crystal & space group & system & functional & remark & result \\
\hline
Ca$_{10}$PbSb$_5$ & #12 & close pair & DFT (LDA) & doubtful: the average over energy may be far from the value at the Fermi level itself, and can even change the other way & density of states within about 0.4 eV of the Fermi energy 0.312 states/eV per atom \\
Au5Ag & Amm2 & neutral Ag vacancy, 36-atom cell, Ag-rich & PET-OMat-S (machine-learned potential) & - & E$_f$ 0.63 eV \\
Zr2NbPd & P4/mmm & (110) surface, 9.5 Å film & optB88-vdW & - & density of states within about 0.2 eV of the Fermi energy 1.290 states/eV per atom \\
Cd$_3$S$_2$Te & #156 & (11$\bar{2}$0)-oriented surface, 10.7 Å film & vdW-DF-cx & doubtful: it includes the strain energy of another functional's geometry & surface energy 0.40 J m⁻² \\
Ti$_3$B$_2$ & #127 & vanadium at the Ti position (12-fold site), 1 in 18 & TPSS & doubtful: it includes the strain energy of another functional's geometry & substitutional energy -0.21 eV \\
GaAl2N3 & P31m & (10-10) surface, 14.1 Å film & DFT-PBEsol & - & ionization potential (IP) 5.93 eV \\
Na$_2$LiCoH$_6$ & #164 & (11$\bar{2}$0)-oriented surface, 7.5 Å film & DFT-HSE06 & - & film thickness measured between the outermost atomic centers 7.136 angstrom; minimum atomic pair distance r$_{min}$ 1.539 angstrom \\
Ta$_8$Pt & #139 & (100)-oriented surface, 19.2 Å film & DFT-HSE06 & - & density of states within about 0.2 eV of the Fermi energy 0.657 states/eV per atom \\
CaZn$_2$GaSi & - & (100)-oriented film, about 8 Å thick (on the ordered crystal's own axes), with Ba for the outermost Ca & DFT-r2SCAN & - & calculated band gap 0.00 eV \\
Ir7Rh3 & C2/m & - & DFT-HSE06 & - & density of states within about 0.2 eV of the Fermi energy 0.782 states/eV per atom \\
ZrTiCo$_2$Ni$_{12}$ & #139 & - & DFT-PBEsol & - & density of states within about 0.4 eV of the Fermi energy 1.122 states/eV per atom; spin polarisation of the electronic states near the Fermi level -55.28 %; maximum local spin moment 1.846 Bohr magnetons; magnetocrystalline anisotropy energy (MAE, easy axis positive) -0.048 meV/atom; volumetric magnetocrystalline anisotropy K$_{mc}$ (positive for easy axis, negative for easy plane) -0.692 MJ/m³; μ$_{orb}$ of the most magnetic element 0.129 Bohr magnetons \\
GaAl$_3$As$_3$Sb & #38 & - & DFT-HSE06 & - & calculated largest energy gap near the Fermi level 0.913 eV; calculated ε(lowest unoccupied) − ε(highest occupied) 0.913 eV \\